Computed values

r²SCAN predicts that the niobium boride Nb2B in I4/mcm, #140 has an atomic volume of 13.7 Å³ per atom. a hydrogen-like model (on r²SCAN+rVV10's band mass) predicts that an Ag self-interstitial (Ag_i) in Ag2HgGeTeSe3 in Cm, #8 (remark: a hydrogen-like estimate) has a donor ionization energy of 0.01 eV and a distance of the deepest charge transition level from the closer band edge of 0.01 eV. r²SCANh predicts that the thallium silver gallium oxide TlAg7Ga8O16 in C2/m, #12 has a total magnetic moment per atom of 0.00 μB per atom. r²SCAN predicts that Ni7Sn in P-6m2 has an elastic shear modulus of 73 GPa and a modulus of elasticity of 195 GPa. r²SCAN gives Cs2SiS3 in C2/m a mass per unit volume of 3.20 g cm⁻³, an energy relative to the most stable decomposition products of -45 meV per atom and an atomization energy per atom of 3.82 eV atom⁻¹. the study of a defect (r²SCAN, against HSE06's band edges) gives Li on Ga's site in ZnGaAsS in R3m a mid-gap defect formation energy in the most favourable chemical-potential limit of 1.40 eV. HSE predicts that Cd2GaPN4 in I-4, #82 has an atomic volume of 12.2 Å³ per atom. r²SCAN+rVV10 gives Y3ZrN4 in Cmmm an elastic shear modulus of 146 GPa and a modulus of elasticity of 352 GPa.